DFT results

At the PBE+D3(BJ) level, Br substituting for Se in Pt2S2SeTe (Pm) (1 in 4) shows a substitution energy of 0.65 eV. At the r²SCAN level, a F_O center in ordered BaZr0.5Ti0.5O3 (Fm-3m, No. 225) (1 out of 24) (remark: doubtful) shows a substitution energy of -0.17 eV. According to r2SCAN+rVV10, a 2D sheet of ordered InTe0.25Se0.25S0.5 (Cm, No. 8) (1L) (remark: doubtful) has a conduction band minimum below the vacuum level of 4.34 eV. At the MACE-MPA-0 (machine-learned potential) level, the (100) surface plane of Fe4Co (C2/m, No. 12) (17.1 Å slab) shows a surface energy γ of 2.83 J/m^2. According to GGA-PBEsol, the (010) surface plane of ordered Cd0.5Zn0.5O (Pmc21, No. 26) (12.0 Å slab) has a VBM depth below vacuum of 5.63 eV. At the LDA level, ordered Zn0.5Cd0.5Te (P-4m2, No. 115) shows a K_0 of 50 GPa. At the GGA-PBE level, Ag4GeCS6 (Cm, No. 8) shows a calculated band-gap energy of 0.63 eV. According to GGA-PBE, the (11-20) surface plane of ordered AlP0.5As0.25Sb0.25 (R3m, No. 160) (4.1 Å slab) has a surface energy γ of 0.52 J/m^2. At the LDA level, a sheet of WSeTe (P-3m1) (2 layers) shows a VBM depth below vacuum of 4.28 eV. At the rev-vdW-DF2 level, TaNbMoWSe8 (Pmm2) shows a volumetric mass density of 7.707 g/cm3, a nearest-neighbor distance averaged over all atoms of 2.570 Å, a lattice parameter a of 3.374 Å, a b of 12.93 Å, a c of 5.854 Å and an avg. distance from W to its 6 NNs of 2.556 Å. At the PBE+D3 level, the (11-20) surface plane of SrZn2N2 (P-3m1, No. 164) (3.6 Å slab) (remark: doubtful: it includes the strain energy of another functional's geometry) shows a surface energy γ of 1.28 J/m^2. According to LDA, a neutral V_W center (site 1 of 2) in WSeS (C2/m, No. 12) (supercell size: 24 atoms, reference: pure elements) (remark: doubtful: it includes the strain energy of another functional's geometry) has a formation energy E_f of 5.15 eV. According to GGA-PBE, the (11-20) surface plane of NiAl3 (R-3m, No. 166) (7.2 Å slab) has a work function of 4.23 eV. At the GGA-PBE level, Cl substituting for S in PtS (P42/mmc) (under -0.75% of biaxial strain in the (001) plane, 1 in 16) (remark: doubtful: it includes the strain energy of another functional's geometry) shows a substitution energy of 1.60 eV. At the GGA-PBEsol level, the (110) surface plane of 3C-SiC (F-43m, No. 216) (12.3-Å-thick slab passivated with hydrogen) shows a VBM depth below vacuum of 5.06 eV. At the GGA-PBE level, LiPF6 (R-3) (under +3% of biaxial strain in the (0001) plane (on the ordered crystal's own axes)) shows a calculated largest E_g near the Fermi energy of 7.371 eV and a calculated HOMO-LUMO energy gap ΔE_HL of 7.371 eV. At the GGA-PBE level, a 2D sheet of BN shows a conduction band minimum below the vacuum level of 1.16 eV. At the GGA-PBEsol level, 15R-ZnS (R3m, No. 160) shows an E_form of -0.82 eV per atom. Experimentally, ZnS (phase not stated) has a formation enthalpy of -202.9 kJ/mol (298 K). At the r²SCAN level, ordered Mg0.5Cd0.25Zn0.25O (Pmm2, No. 25) shows a cell volume per atom of 10.5 Å3/atom. At the LAK level, Cr6HgGe (Pm-3, No. 200) shows a calculated band-gap energy of 0.00 eV. At the GGA-PBEsol level, SnGe2SeTe2 (P3m1) shows an E_form of -0.21 eV per atom. At the GGA-PBEsol level, the (11-20) surface plane of Ta2GaC MAX phase (6.2 Å slab) shows a work function of 3.87 eV. At the revPBE level, the (11-20) surface plane of NiAs-type CrSb (6.0 Å slab) (remark: doubtful: it includes the strain energy of another functional's geometry) shows a surface energy γ of 0.99 J/m^2. According to GGA-PBEsol, B2 ScAl (Pm-3m, No. 221) has an electronic DOS in a window of about ±0.4 eV centered on the Fermi energy of 0.489 states/eV per atom, an isotropic shear modulus μ (Hill approximation) of 45.46 GPa, a Hill-averaged Young's modulus of 115.1 GPa, a single-crystal elastic constant C11 of 99.53 GPa, a single-crystal elastic constant C12 of 73.12 GPa and a single-crystal elastic constant C44 of 97.03 GPa. At the GGA-PBE level, a neutral Hf_Al center in Hf2AuAl3 (R-3m, No. 166) (24 atoms/cell) shows an electronic DOS in a window of about ±0.4 eV centered on the Fermi energy of 0.636 states/eV per atom. At the GGA-PBEsol level, the (100) surface plane of BeZnSnGeP4 (I-4, No. 82) (13.5 Å slab) shows a surface energy γ of 1.07 J/m^2. According to AM05, the (10-10) surface plane of 2H-AlP (10.0 Å slab) has a conduction band minimum below the vacuum level of 3.72 eV. According to LDA, a (111)-cut slab of Cs2GeCl6 (~11 Å thick, outermost Cs replaced by Ag) has a VBM depth below vacuum of 7.39 eV. According to optB88-vdW, a neutral V_W center in WB4 (Immm, No. 71) (biaxially strained by +1.5% in the (001) plane, supercell of 40 atoms, tungsten-rich) (remark: doubtful: it includes the strain energy of another functional's geometry) has a formation energy E_f of 3.81 eV. At the MACE-MPA-0 (machine-learned potential) level, Pb4O2SeTe (P2/m, No. 10) shows an E_form of -0.66 eV per atom. According to GGA-PBE, a (10-10) film of FeSi (about 7 Å thick, with Pb for the outermost Si) has an electronic DOS in a window of about ±0.2 eV centered on the Fermi energy of 0.994 states/eV per atom, a spin polarisation in the vicinity of the Fermi level of -33.17 % and a maximum local spin moment of 1.829 Bohr magnetons. At the GGA-PBE level, the (010) surface plane of Sn2Si2Ge3C (Cm, No. 8) (3.9 Å slab) shows a surface energy γ of 0.40 J/m^2.